Calculated properties

- GaAlAs2 (space group P1): PBE a-axis length 4.059 Å, length of lattice vector b 7.032 Å, lattice parameter c 10.73 Å
- Mg<sub>2</sub>CdZnO<sub>4</sub> (space group P4mm), substitutional chlorine on the oxygen site (Cl<sub>O</sub>) (next to 1 Cd, 1 Mg and 4 Zn), substituted fraction x = 1/16: PBE a-axis length 3.058 Å, lattice parameter c 10.34 Å, average nearest-neighbor distance at the 6-coordinate dopant site 2.635 Å, ΔV/V (per-atom volumes) 9.532 %
- half-Heusler yttrium platinum antimonide, substitutional silver on the platinum site (Ag<sub>Pt</sub>), substituted fraction x = 1/16: PBEsol a-axis length 6.542 Å, average nearest-neighbor distance at the 8-coordinate dopant site 2.873 Å, ΔV/V (per-atom volumes) 0.584 %
- YTaSe6 (space group #6): PBE+D3(BJ) a-axis length 5.293 Å, length of lattice vector b 3.608 Å, lattice parameter c 9.595 Å, theoretical density 6.771 g/cm^3, average nearest-neighbor distance 2.612 Å, cell angle beta (conventional cell) 95.61 °
- InGaAlBSb<sub>4</sub> (space group Cm): PBE a-axis length 16.09 Å, length of lattice vector b 4.274 Å, lattice parameter c 7.442 Å, theoretical density 5.190 g/cm^3, average nearest-neighbor distance 2.527 Å, cell angle beta (conventional cell) 117.5 °
- ordered In<sub>0.5</sub>Ga<sub>0.5</sub>N (space group P3m1), substitutional mercury on the gallium site (Hg<sub>Ga</sub>), substituted fraction x = 1/9: PBEsol a-axis length 3.381 Å, lattice parameter c 5.522 Å, average nearest-neighbor distance at the 4-coordinate dopant site 2.282 Å, ΔV/V (per-atom volumes) 2.037 %
- CSi5 (space group C2/m): PBE a-axis length 6.205 Å, length of lattice vector b 10.94 Å, lattice parameter c 6.149 Å
- hcp aluminum (space group P6<sub>3</sub>/mmc): PBEsol a-axis length 2.841 Å, lattice parameter c 4.671 Å
- Al3As2Sb (space group Cm), Zn substituting for Al (next to 3 As and 1 Sb), 1 in 15: PBE a-axis length 7.201 Å, length of lattice vector b 12.52 Å, lattice parameter c 4.142 Å, average nearest-neighbor distance at the 4-coordinate dopant site 2.533 Å, ΔV/V (per-atom volumes) -0.248 %
- nickel monosilicide (space group Pmmn), substitutional aluminum on the silicon site (Al<sub>Si</sub>), x_Al = 6.25%: PBEsol a-axis length 2.950 Å, length of lattice vector b 3.278 Å, lattice parameter c 4.696 Å, average nearest-neighbor distance at the 6-coordinate dopant site 2.415 Å, ΔV/V (per-atom volumes) 0.452 %
- ordered NbAs<sub>0.25</sub>P<sub>0.75</sub> (space group Cm), substitutional silicon on the phosphorus site (Si<sub>P</sub>) (site 2 of 3), doped at 1 in 9, biaxially strained by +1% in the (001) plane (tetragonal {101}): LDA a-axis length 11.90 Å, length of lattice vector b 3.350 Å, lattice parameter c 6.672 Å, average nearest-neighbor distance at the 6-coordinate dopant site 2.557 Å, ΔV/V (per-atom volumes) 0.420 %
- TiNbRu4Al2 (space group R-3m): PBEsol a-axis length 4.297 Å, lattice parameter c 21.04 Å, theoretical density 8.869 g/cm^3, average nearest-neighbor distance 2.611 Å, closest atom–atom distance 2.595 Å